Calculated properties

When CdHg2Te3 in C2 is calculated with AM05 (remark: doubtful: it includes the strain energy of another functional's geometry), the formation energy is -0.18 eV/atom.